Within r²SCAN+rVV10, Mo$_4$W$_2$Ta$_3$ in P$\bar{3}$m1 is found to have a compression modulus of 268 GPa.
Within Boltzmann equation in r²SCAN+U, with Cd's mass set to 65.4, CuCd$_2$P$_2$O$_8$ in P$\bar{1}$ (temperature: 300, grain: 50, mass of: Cd, mass: 65.4) is found to have a mean relative phonon linewidth at 300 K (BTE, r2SCAN+U, one element's mass changed) of 2.40 %, an interband tunnelling share of the lattice thermal conductivity at 300 K (Boltzmann equation, r²SCAN+U, modified mass for one element) of 6.00 %, a proportion of heat-carrying phonon scattering caused by 4-phonon interactions at 300 K (Peierls-Boltzmann equation, r2SCAN with a Hubbard U correction, one element assigned a different mass) of 15.0 % and a Λ$_{50}$ at 300 K (phonon BTE, r2SCAN+U, mass of one element changed) of 30.0 nm.
HfScGe$_4$ in Amm2 was studied in Ziman's formula (on r²SCAN's electron-phonon coupling, with PBEsol's spin-orbit correction), where its (1/ρ)(dρ/dT) of the phonon-limited resistivity at 300 K in r2SCAN with any SOC correction equals 0.367 % per K.
Within r²SCAN, GaGeO$_3$ in P$\bar{3}$1m is found to have a ρ$_{calc}$ of 5.05 g/cc, a decomposition energy ΔE$_d$ (compound minus competing phases) of 46 meV per atom and an E$_{coh}$ of 4.82 eV/atom.
Within r²SCAN, Mn4Ir7Ge6 in Im-3m is found to have a volume of 15 Å³ per atom.
Within Boltzmann equation in r²SCAN, CsNa$_2$Be$_6$B$_5$O$_{15}$ in C2 is found to have a fractional contribution of intermode tunnelling to κ$_{ph}$ at T = 300 K from the phonon Boltzmann equation in r2SCAN of 41.88 %, a r2SCAN anisotropy ratio (max/min) of the lattice thermal conductivity κ$_L$ at 300 K of 1.52, a lowest directional κ$_L$ at 300 K (r2SCAN) of 1.29 W/m-K, a mean phonon Γ/ω (r2SCAN, 300 K) of 5.0 % and a lattice thermal conductivity (κ$_{xx}$ + κ$_{yy}$ + κ$_{zz}$)/3 at 300 K (r2SCAN, BTE) of 1.68 W/m-K.
Within r²SCAN, ZrHf$_3$ in P6$_3$/mmc is found to have a formation energy of 0.0 eV/atom.
Within r²SCAN+U, Cu2CdO4 in I41/amd is found to have a volume of 12 Å³ per atom.
Within the Bethe-Salpeter equation (on r²SCAN's bands), Ruddlesden-Popper TiSr$_2$O$_4$ in I4/mmm is found to have a BSE binding energy of the lowest singlet exciton of 0.438 eV, an E(S$_1$) − E(T$_1$) of 6.1 meV, a lowest bright exciton oscillator strength for optimally polarised light of 0.217 per nm³, a total oscillator strength of the first bright excitonic transition of 0.14 per nm³, an offset above S$_1$ of the lowest singlet exciton that is not optically dark of 23 meV and an energy separation from S$_1$ to the first bright excitonic state of 23 meV.
Zn$_2$Ba$_2$As$_3$ in C2/m was studied in r²SCAN, where its ρ$_{calc}$ equals 5.61 g/cc, its decomposition energy ΔE$_d$ (compound minus competing phases) equals 21 meV per atom and its E$_{coh}$ equals 3.19 eV/atom.
TlCd$_3$Li$_6$ in P2$_1$/m was studied in r²SCAN, where its formation energy equals -0.2 eV/atom.
Within r²SCAN, Hf$_2$O in P$\bar{3}$1m is found to have a bulk resistivity at room temperature of 35 micro-ohm cm.
Within r²SCAN, an In$_2$Zn$_3$O$_6$(001) slab in P1 is found to have an E$_{surf}$ of 0.4 J/m^2.
NdAl₂Ge₂ in P3̄m1, #164 was studied in r²SCAN, where its r2SCAN resistivity of a square wire of width 8 nm at 300 K, including any spin-orbit correction equals 25.3 micro-ohm cm, its τ$_{Drude}$(300 K) equals 11.5 fs, its phonon-limited resistivity at 77 K from the Ziman formula (r2SCAN, including any spin-orbit correction) equals 3.35 micro-ohm cm, its ħω_p (r²SCAN) equals 4.59 eV, its (1/ρ)(dρ/dT) of the phonon-limited resistivity at 300 K in r2SCAN with any SOC correction equals 0.363 % per K and its ρ$_{max}$/ρ$_{min}$ over directions (r2SCAN, SOC-corrected where applicable) equals 6.90.
chalcopyrite MgSiP2 in I-42d was studied in HSE06+D3, where its formation energy equals -0.5 eV/atom.
a Zn$_6$Mg$_5$(131) slab in Cmmm was studied in r²SCAN, where its E$_{surf}$ equals 0.8 J/m^2.